Simulation summary

Crystal  Space group  Method  Remark  Result
tetragonal SnF₂  -  r2SCAN shifted to the HSE06 gap  -  ordinary index n_o at 589 nm (E ⊥ c) 1.85; refractive index at 589 nm for light polarized along c 1.88
Al₃CoMg₃Si₂  P6̄2m  r2SCAN  metallic, and in good metals electrons carry most of the heat  bulk-to-shear modulus ratio 2.23; compressional wave velocity 6.62 km/s; speed of sound (transverse waves) 3.51 km/s; Debye sound velocity v_D 3.92 km/s; θ_D 461 K; κ_ph,min 1.2 W/(m·K)
AgPt2Se4  P2/m  r2SCAN  -  hull distance 21 meV per atom; atomization energy per atom 3.85 eV/atom; D_calc 8.64 g/cm3; E_form (SOC) -0.362 eV/atom
Al₂HfSc  Cmmm  r2SCAN  -  occupation n_3d per Sc atom 1.9; occupied Sc 3d band center relative to the Fermi level -1.64 eV; occupation n_5d per Hf atom 3.2; occupied Hf 5d band center relative to the Fermi level -1.95 eV; occupation n_3p per Al atom 2.3; occupied Al 3p band center relative to the Fermi level -2.77 eV